LDA predicts that layered hexagonal (held flat) GaN with Sc on 33.3% of the cation sites (stress-free, one quasi-random Ga32Sc16N48 cell) (remark: not checked against measurements) has a total energy difference with respect to the wurtzite phase of 180.8 meV per formula unit.

r2SCAN+rVV10//rev-vdW-DF2 predicts that adsorbed cyclo-C(CH$_{3}$)(NCH$_{3}$)N(CH$_{3}$)Si on the (10$\bar{1}$1) surface of ruthenium (remark: the same calculation in rev-vdW-DF2 missed its lab check; a pose with a barely broken bond is lower; some starts fell apart, so it may be short-lived) has a formation energy (gas-phase reference states: CH$_{4}$, NH$_{3}$, SiH$_{4}$, H$_{2}$) of 1.00 eV.

GGA-PBEsol predicts that polar orthorhombic (Pca21) HfO2 with Ce on 6.25% of the cation sites ((001) film at +2% biaxial strain, one quasi-random Hf30Ce2O64 cell, lowest unconstrained path found for polarization reversal in 32 formula units) (remark: not checked against measurements; the path passes a structure below both polar states; its saddle is one of uniform reversal) has a ferroelectric switching barrier of 15.1 meV per formula unit.

HSE06 + transition-state theory with r2SCAN prefactors gives V_O defect in amorphous In-Ga-Zn oxide, In/Ga/Zn = 10/1/1 (177-atom supercell, sample 6) (remark: a learned potential made the glass; not checked against measurements; corrected for the glass's own relaxation) an activation energy of the defect diffusion coefficient, charge +2, 100–400 °C of 1.05 eV and a log10 of the diffusion pre-exponential factor D$_{0}$ in cm²/s, charge state +2, 100 to 400 °C of -0.6.

r²SCAN predicts that an In atom (neighbours O at 2.01, 2.06, 2.14, 2.26, 2.36 and 2.51 Å; nearest metal Ga at 3.01 Å; 5.23 Å from the defect) at an O vacancy (charge +1; the missing O was bonded to 2 Ga and 1 Zn; nearest metals Ga at 1.8 Å, Ga at 2.0 Å, Zn at 2.5 Å, Zn at 3.1 Å and In at 3.3 Å) in amorphous InGaZnO$_{4}$ cooled from the melt at 270 K/ps (remark: a learned potential made the glass; this form is never the stable one in HSE06) has a s-orbital spin population in the atom's PAW sphere of 0.001 electrons, a p component of the local spin magnetization in the PAW sphere of 0.000 electrons and a d spin density integrated over the atom's PAW sphere of 0.000 electrons.

rev-vdW-DF2 predicts that the reaction Ni(tmeda)Cl2* + SiH3* → Ni(tmeda)Cl* + SiH3Cl* on Ni-terminated δ-Ni2Si(100) (axes b < a < c) (tmeda: tetramethylethylenediamine) (remark: this method missed its lab check) has an activation barrier from reactants adsorbed at infinite separation of 1.30 eV.

optB88-vdW//r2SCAN+rVV10 predicts that the reaction MoOCl4 → MoOCl3* + Cl* on clean (100) surface of TiN (1.16 nm² surface unit cell) (remark: not checked against measurements; other bonds change too) has an adsorbed-product state energy with respect to the isolated reactants of -5.67 eV.

ωB97M-V//ωB97X-D3(BJ) gives gaseous ReOF4⁻ (anion of: tetrafluorooxorhenium) a multiplicity of the most stable spin state of 1.

HSE predicts that substitutional boron adjacent to nickel at an interstitial site in diamond cubic Si [Fd$\bar{3}$m] (minimum-energy configuration at every charge state) has a ΔE^f (q = 0, hydrostatic, ΔV/V$_{0}$ = -1.5%) of -114 meV, a ΔE^f (q = 0, hydrostatic, ΔV/V$_{0}$ = +1.5%) of 108 meV, a change in defect formation energy at -2% biaxial strain in the (001) plane, most favorable orientation, charge state 0 of -250 meV, a change in defect formation energy at +2% biaxial strain in the (001) plane, most favorable orientation, charge state 0 of 127 meV, a change in defect formation energy at -1% strain under uniaxial stress along [110] for charge state 0, most favorable orientation of -57 meV and a change in defect formation energy at +1% strain under uniaxial stress along [110] for charge state 0, most favorable orientation of 22 meV.

HSE predicts that interstitial Rh in monoclinic HfO2 [P21/c] (net spin 1 μB at charge +4 and 0 μB at charge +3) (remark: an unsure charge correction; the host also self-traps holes; such barriers missed their lab check, and real ones can be far lower) has a hole capture barrier E$_{b}$ (classical, CCD, initial charge state q = +3) of 0.11 eV and a hole capture barrier from Marcus theory (initial charge state +3) of 0.11 eV.

HSE06 ΔSCF on r2SCAN+rVV10 geometries predicts that a C atom (bonded to H, 2 C and Mn; C-C 1.42 to 1.43 Å, C-Mn 2.14 Å; one of 2 alike) of gaseous tricarbonyl(methylcyclopentadienyl)manganese (Mn(MeCp)(CO)3) (molecule in vacuo) (remark: its lab check passed, but lacked some of these elements) has a C 1s BE (vs. E$_{vac}$, one-point calibration to experiment) of 290.70 eV and a ΔE$_{B}$(C 1s) relative to C bound to 4 H in CH$_{4}$(g) of -0.14 eV.

RPBE on rescaled r2SCAN geometries gives an unsupported 1.04-nm-thick nanosheet with (100) faces, made of cubic RhAl [Pm$\bar{3}$m] (7-atomic-layer slab, Al termination on both surfaces, 300 K, current ∥ [011]) (remark: not checked against measurements; the relaxation wasn't fully converged; functionals differ widely on its moments) a width-normalised Sharvin conductance G$_{Sh}$/W of 9.95 G₀/nm, a conductance per unit cross-section in the ballistic limit of 0.730 ×10¹⁵ S/m², a ratio of ballistic conductance per cross-sectional area to that of the bulk of 1.74, a ratio of electrical conductivity to that of the bulk for a common constant relaxation time of 1.06 and a ratio of majority-spin to total ballistic conductance of 66 %.